Simulation summary

When Hf2VC3 (C2/m) (+1% uniaxial strain along [010]) is calculated with PET-OMAD-S (machine-learned potential), the strain energy is 1.359 meV atom⁻¹ and the uniaxial tensile stress (negative in compression) is 3.993 GPa.
We ran PET-OMAD-S+D3(BJ) (machine-learned potential) on tetragonal CaCdF4 (P4/mmm) (+1.6% biaxial strain in the (100) plane) and found that its strain energy is 2.889 meV atom⁻¹ and its mean biaxial stress (tension positive) is 2.194 GPa.
When trigonal CdZn3S2Se2 (P3m1) (+1.2% uniaxial strain along [1-100]) is calculated with Stillinger-Weber (force field), the strain energy is 0.882 meV atom⁻¹ and the uniaxial tensile stress (negative in compression) is 1.058 GPa.
When TaW3Se8 (Pmm2) (+3% biaxial strain in the (010) plane) is calculated with PBE+D3(BJ), the strain energy is 24.13 meV atom⁻¹ and the mean biaxial stress (tension positive) is 6.097 GPa.
We ran r²SCAN on a freestanding sheet of gallium monoselenide (-1.2% biaxial strain in its plane) and found that its strain energy is 3.187 meV atom⁻¹ and its mean normal membrane stress (tension positive) is -1.297 N/m.
When Ti2CN (P4/mmm) (+1.5% biaxial strain in the (100) plane) is calculated with PET-OMat-S (machine-learned potential), the strain energy is 7.250 meV atom⁻¹ and the mean biaxial stress (tension positive) is 7.763 GPa.
We ran PET-MAD-S 1.6 (machine-learned potential) on AuCuSn2 (Imm2) (+3% biaxial strain in the (100) plane) and found that its strain energy is 11.63 meV atom⁻¹ and its mean biaxial stress (tension positive) is 2.803 GPa.
When rhombohedral InGa4AlP6 (R3) (+1% biaxial strain in the (0001) plane) is calculated with MACE-MPA-0 (machine-learned potential), the strain energy is 2.244 meV atom⁻¹ and the mean biaxial stress (tension positive) is 1.619 GPa.
When Li4CuAsF3 (P6/mmm) (+1.2% shear strain between [0001] and [11-20]) is calculated with PET-MAD-S 1.6 (machine-learned potential), the strain energy is 0.041 meV atom⁻¹ and the stress in shear is 0.098 GPa.
We ran PET-OMAD-S (machine-learned potential) on tetragonal tantalum monophosphide (I41md) (-2.4% uniaxial strain along [100], other dimensions held) and found that its strain energy is 9.604 meV atom⁻¹ and its uniaxial tensile stress (negative in compression) is -8.601 GPa.
When In2GaP3 (Imm2) (+1.12% shear strain between [010] and [100]) is calculated with PET-MAD-S 1.6 (machine-learned potential), the strain energy is 0.243 meV atom⁻¹ and the stress in shear is 0.274 GPa.
We ran SevenNet-0 (machine-learned potential) on orthorhombic MgHfTiO5 (Amm2) (-3% biaxial strain in the (100) plane, other dimensions held) and found that its strain energy is 29.45 meV atom⁻¹ and its mean biaxial stress (tension positive) is -13.42 GPa.
When monoclinic Zn6STe5 (Cm) (+1% biaxial strain in the (010) plane) is calculated with PET-MAD-S 1.6+D3(BJ) (machine-learned potential), the strain energy is 1.805 meV atom⁻¹ and the mean biaxial stress (tension positive) is 1.041 GPa.
We ran CHGNet 0.3.0+D3(BJ) (machine-learned potential) on cubic aluminium nitride (F-43m) (+1% uniaxial strain along [001]) and found that its strain energy is 0.458 meV atom⁻¹ and its uniaxial tensile stress (negative in compression) is 1.091 GPa.
We ran PET-OMat-S (machine-learned potential) on SnSi6C7 (R3m) (-1.5% uniaxial strain along [1-100]) and found that its strain energy is 3.040 meV atom⁻¹ and its uniaxial tensile stress (negative in compression) is -5.794 GPa.
We ran PET-OMat-S+D3(BJ) (machine-learned potential) on trigonal ordered SnS0.5Se1.5 (P-3m1) (+1% biaxial strain in the (0001) plane) and found that its strain energy is 2.017 meV atom⁻¹ and its mean biaxial stress (tension positive) is 1.250 GPa.
When delta-MoN (P63mc) (+1% biaxial strain in the (0001) plane) is calculated with PBE, the strain energy is 3.461 meV atom⁻¹ and the mean biaxial stress (tension positive) is 5.672 GPa.
When rhombohedral ordered In0.75Ga0.25Sb (R3m) (+2.25% uniaxial strain along [0001], other dimensions held) is calculated with PBE, the strain energy is 3.810 meV atom⁻¹ and the uniaxial tensile stress (negative in compression) is 1.574 GPa.
When trigonal ZrTa5C6 (P-3m1) (-2% biaxial strain in the (0001) plane) is calculated with PET-OMat-S (machine-learned potential), the strain energy is 15.91 meV atom⁻¹ and the mean biaxial stress (tension positive) is -11.42 GPa.
We ran PET-OMAD-S (machine-learned potential) on trigonal HfTi2W3N6 (P3m1) (+2% biaxial strain in the (0001) plane) and found that its strain energy is 12.41 meV atom⁻¹ and its mean biaxial stress (tension positive) is 9.466 GPa.
When orthorhombic ordered Sn0.5Ge0.1Si0.4 (Imm2) (-3% biaxial strain in the (001) plane, other dimensions held) is calculated with PET-OMat-S (machine-learned potential), the strain energy is 20.14 meV atom⁻¹ and the mean biaxial stress (tension positive) is -4.074 GPa.
When rhombohedral Al2NP (R3m) (+1% biaxial strain in the (0001) plane) is calculated with PBE+D3(BJ), the strain energy is 2.170 meV atom⁻¹ and the mean biaxial stress (tension positive) is 2.357 GPa.
We ran CHGNet 0.3.0 (machine-learned potential) on awaruite (Ni3Fe) (+2.4% biaxial strain in the (001) plane) and found that its strain energy is 3.208 meV atom⁻¹ and its mean biaxial stress (tension positive) is 2.010 GPa.
We ran PBE on ZrNbN2 (P3m1) (+2.25% shear strain between [1-100] and [0001]) (remark: doubtful: it includes the strain energy of another functional's geometry) and found that its strain energy is 0.873 meV atom⁻¹.
When SnSi5Ge6 (Pm) (+5.4% shear strain between [010] and [100]) is calculated with GFN1-xTB (tight binding), the strain energy is 7.976 meV atom⁻¹ and the stress in shear is 1.975 GPa.
We ran PBE+D3(BJ) on trigonal Sn2PtS5Se (P3m1) (-1% uniaxial strain along [0001]) and found that its strain energy is 0.286 meV atom⁻¹ and its uniaxial tensile stress (negative in compression) is -0.282 GPa.
When BaCu2SnSe4 (Ama2) (-1% biaxial strain in the (001) plane) is calculated with MACE-MPA-0 (machine-learned potential), the strain energy is 1.130 meV atom⁻¹ and the mean biaxial stress (tension positive) is -0.670 GPa.
We ran PBE on Sn7Si5 (P3m1) (-2% biaxial strain in the (0001) plane) (remark: doubtful) and found that its strain energy is 7.463 meV atom⁻¹.
We ran PBE+D3(BJ) on η-AuSn4 (Ccce) (-2.25% biaxial strain in the (001) plane) (remark: doubtful) and found that its strain energy is 8.576 meV atom⁻¹.
We ran PET-OMAD-S (machine-learned potential) on wurtzite gallium monophosphide (P63mc) (+0.5% uniaxial strain along [1-100]) and found that its strain energy is 0.194 meV atom⁻¹ and its uniaxial tensile stress (negative in compression) is 0.604 GPa.
When tetragonal BST 50/50 (P4/mmm) (-2.4% uniaxial strain along [110], other dimensions held) is calculated with rigid-ion Morse (force field), the strain energy is 7.417 meV atom⁻¹ and the uniaxial tensile stress (negative in compression) is -8.191 GPa.
When rhombohedral ordered Ge0.75Sn0.25 (R3m) (+1.5% uniaxial strain along [11-20]) is calculated with GFN1-xTB (tight binding), the strain energy is 1.277 meV atom⁻¹ and the uniaxial tensile stress (negative in compression) is 0.976 GPa.